DFT results

1. bare Pnma-NiSi(010) (shortest cell edge along b), C atom (bonded to 3 H and Si; one of 2 alike) of intact adsorbed SiMe2Cl2, adsorbed at a surface density of 0.89 × 10¹⁴ per cm²: r²SCAN on r²SCAN+rVV10 geometries (remark: the thin slab distorts; the surface is metastable, as it has a lower form; at best metastable, as a reacted form is lower; the hole is probably overscreened in this small cell) Bader charge on core-ionised C, counting the hole's positive charge -1.46 e, Bader electrons gained by the adsorbate upon core-hole creation (overestimates the charge transfer) 0.31
2. α-cristobalite SiO<sub>2</sub>(101) slab with single (Q3) silanols at a coverage of 4.9 nm⁻², C atom (in C8H17FeN2; bonded to 3 H and C; C-C 1.53 Å; one of 4 alike) of the adsorbed product of the step O-H* + Fe(iPr-amd)2 → O-Fe(iPr-amd)* + HiPr-amd (iPr-amd = N,N'-diisopropylacetamidinato), adsorbed at a surface density of 0.61 × 10¹⁴ per cm²: r²SCAN on r²SCAN+rVV10 geometries (remark: the product may have lower forms; less sure, as electrons probably drifted into a level that the hole pulls down) Bader charge on core-ionised C, counting the hole's positive charge -1.11 e, Bader electrons gained by the adsorbate upon core-hole creation (overestimates the charge transfer) 0.08
3. bare monoclinic ZrO2(-111), C atom (bonded to O and Co) of intact adsorbed CoCp(CO)2, coverage 0.75 per nm²: r²SCAN on r²SCAN+rVV10 geometries ground-state partial charge on C from Bader analysis 0.80 e
4. hydroxylated hexagonal La2O3(0001), with 10.0 OH per nm², C atom (in C7H11NZr; bonded to H, 2 C and Zr; one of 5 alike) of the adsorbed product of the step O-H* + O-Zr(C5H5)(NMe2)2* → (O)2Zr(C5H5)(NMe2)* + HNMe2 (earlier: ZrCp(NMe2)3 binds at O-H and loses NMe2 as HNMe2), coverage 0.83 per nm²: r²SCAN on r²SCAN+rVV10 geometries (remark: one of several forms of this termination; the surface is metastable, as it has a lower form; the product may have lower forms) ground-state partial charge on C from Bader analysis -0.12 e, spread of the C 1s initial-state shifts across like atoms (highest minus lowest) 0.13 eV
5. clean GaN(10-10) surface, C atom (bonded to 3 H and C; one of 2 alike) of intact adsorbed iPrOH, adsorbed at a surface density of 1.01 × 10¹⁴ per cm²: r²SCAN on r²SCAN+rVV10 geometries (remark: at best metastable, as a reacted form is lower) ground-state partial charge on C from Bader analysis -0.02 e, Bader charge on core-ionised C, counting the hole's positive charge -1.12 e, Bader electrons gained by the adsorbate upon core-hole creation (overestimates the charge transfer) 0.12, spread of the C 1s initial-state shifts across like atoms (highest minus lowest) 0.13 eV
6. Pt(111)-(2×2)-O (θ = 1/4, fcc sites), C atom (in C9H9O3Ru; bonded to 3 C and Ru; one of 2 alike) of the adsorbed product of the step Ru(dmbd)(CO)3 → C9H9O3Ru* + H* (Ru(dmbd)(CO)3 dissociates at a C-H bond of one of the diene's methyls; dmbd = 2,3-dimethylbutadiene), adsorbed at a surface density of 0.94 × 10¹⁴ per cm²: r²SCAN on r²SCAN+rVV10 geometries (remark: the program warned about the relaxation's electronic state; the product may have lower forms) ground-state partial charge on C from Bader analysis -0.12 e, Bader charge on core-ionised C, counting the hole's positive charge -1.21 e, Bader electrons gained by the adsorbate upon core-hole creation (overestimates the charge transfer) 0.81, spread of the C 1s initial-state shifts across like atoms (highest minus lowest) 0.17 eV
7. bare Cu(111), C atom (in C5O5W; bonded to O and W, and to Cu of the surface; one of 2 alike) of the adsorbed product of the step W(CO)6 → W(CO)5* + CO*, coverage 1.14 per nm²: r²SCAN on r²SCAN+rVV10 geometries (remark: the product may have lower forms) ground-state partial charge on C from Bader analysis 0.78 e, Bader charge on core-ionised C, counting the hole's positive charge 0.14 e, Bader electrons gained by the adsorbate upon core-hole creation (overestimates the charge transfer) 0.89
8. hydroxylated monoclinic HfO2(-111), with 2.3 terminal OH and 2.3 bridging OH per nm², C atom (bonded to O and S, and to O of the surface) of intact adsorbed COS, coverage 0.76 per nm²: r²SCAN on r²SCAN+rVV10 geometries (remark: at best metastable, as a reacted form is lower; less sure, as electrons probably drifted into a level that the hole pulls down) Bader charge on core-ionised C, counting the hole's positive charge 0.17 e, Bader electrons gained by the adsorbate upon core-hole creation (overestimates the charge transfer) 0.76